Task: estimate the HSE06 result for Si2S3O in #5 (biaxially strained by +1% in the (010) plane).
Answer: minimum optical phonon frequency ω_min at the Γ point (imaginary modes negative) 99.81 1/cm

Q: What does r2SCAN give for SnMgN2 in #122?
A: The minimum optical phonon frequency ω_min at the Γ point (imaginary modes negative) is 168.7 1/cm.

Task: estimate the PET-MAD-S 1.6 (machine-learned potential) result for ordered Cd0.25Mg0.75S0.25Te0.75 in #160.
Answer: minimum optical phonon frequency ω_min at the Γ point (imaginary modes negative) 51.37 1/cm

Q: What does PET-OMat-S (machine-learned potential) give for Ga2CdHf in #123?
A: The minimum optical phonon frequency ω_min at the Γ point (imaginary modes negative) is 91.71 1/cm.

Task: estimate the AM05 result for Pt2Hf3 in #164.
Answer: minimum optical phonon frequency ω_min at the Γ point (imaginary modes negative) 61.92 1/cm

Q: What does EAM (force field) give for Au3Pt2 in #166 (biaxially strained by -2% in the (0001) plane)?
A: The minimum optical phonon frequency ω_min at the Γ point (imaginary modes negative) is 26.87 1/cm.

Task: estimate the HSE06 result for Ti2BiNaO6 in #146 (same cell size and shape as NaBiHf2O6).
Answer: minimum optical phonon frequency ω_min at the Γ point (imaginary modes negative) -27.04 1/cm

Task: estimate the PBEsol result for PdBa2O4 in #65.
Answer: minimum optical phonon frequency ω_min at the Γ point (imaginary modes negative) 66.94 1/cm

Task: estimate the PET-OMAD-S (machine-learned potential) result for ZnTe in #181.
Answer: minimum optical phonon frequency ω_min at the Γ point (imaginary modes negative) 47.63 1/cm

Q: What does PET-MAD-S 1.6 (machine-learned potential) give for Cu2Zn3V in #123?
A: The minimum optical phonon frequency ω_min at the Γ point (imaginary modes negative) is 94.00 1/cm.

Task: estimate the PBEsol result for Sc4NS3 in #65.
Answer: minimum optical phonon frequency ω_min at the Γ point (imaginary modes negative) 151.3 1/cm, λe-ph 0.325 and electron mean free path at 300 K 6.627 nm

Task: estimate the PET-OMAD-S (machine-learned potential) result for Hf5Ga2C3 in R-3m (at 4 GPa).
Answer: minimum optical phonon frequency ω_min at the Γ point (imaginary modes negative) 49.37 1/cm

Q: What does r2SCAN give for InCu3C in #221 (remark: doubtful)?
A: The minimum optical phonon frequency ω_min at the Γ point (imaginary modes negative) is 40.01 1/cm.

Task: estimate the HSE06 result for CoMn in #221 (biaxially strained by +1.2% in the (110) plane) (remark: doubtful).
Answer: minimum optical phonon frequency ω_min at the Γ point (imaginary modes negative) 228.1 1/cm

Q: What does r2SCAN give for InTlLi2I4 in #10?
A: The minimum optical phonon frequency ω_min at the Γ point (imaginary modes negative) is 27.16 1/cm, the mean high-frequency relative permittivity is 4.893 and the directionally averaged long-wavelength refractive index is 2.212.

Task: estimate the PBEsol+SOC result for SbRh3 in #221 (biaxially strained by +2.4% in the (001) plane).
Answer: minimum optical phonon frequency ω_min at the Γ point (imaginary modes negative) 102.5 1/cm

Task: estimate the HSE06 result for Ti4Ag in #139 (under +1.5% shear between [100] and [001]).
Answer: minimum optical phonon frequency ω_min at the Γ point (imaginary modes negative) 102.3 1/cm

Task: estimate the r2SCAN result for SrGeF6 in #225.
Answer: minimum optical phonon frequency ω_min at the Γ point (imaginary modes negative) -29.28 1/cm, mean high-frequency relative permittivity 1.792, directionally averaged long-wavelength refractive index 1.339 and optical birefringence (extraordinary minus ordinary) 0.000

Q: What does BLYP+D3(BJ) give for AuNa3O in #221?
A: The minimum optical phonon frequency ω_min at the Γ point (imaginary modes negative) is 109.6 1/cm.

Q: What does PBEsol give for RuCoSrGe2 in #119?
A: The minimum optical phonon frequency ω_min at the Γ point (imaginary modes negative) is 131.8 1/cm, the phonon-limited basal-plane resistivity at 300 K is 36.61 uOhm cm, the phonon-limited resistivity along the c axis at 300 K is 15.24 uOhm cm, the λe-ph is 0.268 and the electron mean free path at 300 K is 7.501 nm.

Task: estimate the PET-MAD-S 1.6 (machine-learned potential) result for In5N2P2As in #160 (biaxially strained by +1.6% in the (0001) plane).
Answer: minimum optical phonon frequency ω_min at the Γ point (imaginary modes negative) 34.72 1/cm

Task: estimate the PBEsol result for AgNaS in #129.
Answer: minimum optical phonon frequency ω_min at the Γ point (imaginary modes negative) 31.45 1/cm

Q: What does PBEsol give for RhRbTe2 in #164?
A: The minimum optical phonon frequency ω_min at the Γ point (imaginary modes negative) is 61.78 1/cm, the mean κ_lat (T = 300 K) is 3.623 W/(m K), the basal-plane (⊥ c) lattice thermal conductivity at T = 300 K is 4.708 W/(m K), the c-axis phonon thermal conductivity κph at T = 300 K is 1.454 W/(m K) and the isotropic average of the lattice thermal conductivity tensor at 300 K in the absence of isotopic disorder is 3.666 W/(m K).

Task: estimate the PBEsol result for NiCu2 in I4/mmm.
Answer: minimum optical phonon frequency ω_min at the Γ point (imaginary modes negative) 165.7 1/cm

Task: estimate the r2SCAN result for PdPt2Co in #123.
Answer: minimum optical phonon frequency ω_min at the Γ point (imaginary modes negative) 81.02 1/cm

Q: What does r2SCAN give for RhNi2Sn in P4/mmm?
A: The minimum optical phonon frequency ω_min at the Γ point (imaginary modes negative) is 124.2 1/cm.

Task: estimate the PBEsol result for Ni7Li in #225 (same cell size and shape as PtNi7).
Answer: minimum optical phonon frequency ω_min at the Γ point (imaginary modes negative) 124.4 1/cm

Q: What does r2SCAN give for CrTaN in #129 (same cell size and shape as ZrCrN) (remark: doubtful)?
A: The minimum optical phonon frequency ω_min at the Γ point (imaginary modes negative) is 96.98 1/cm.

Q: What does PBEsol give for GaCd2AgTe4 in #121 (biaxially strained by +0.5% in the (001) plane)?
A: The minimum optical phonon frequency ω_min at the Γ point (imaginary modes negative) is 32.51 1/cm.

Task: estimate the PBEsol result for BiSnCu in #216.
Answer: minimum optical phonon frequency ω_min at the Γ point (imaginary modes negative) 87.91 1/cm

Q: What does r²SCAN+rVV10 give for PbO in #62 (under 2 GPa pressure)?
A: The minimum optical phonon frequency ω_min at the Γ point (imaginary modes negative) is 19.49 1/cm.

Task: estimate the PBEsol result for CsHF in C2/m.
Answer: minimum optical phonon frequency ω_min at the Γ point (imaginary modes negative) 35.94 1/cm, mean high-frequency relative permittivity 2.192 and directionally averaged long-wavelength refractive index 1.481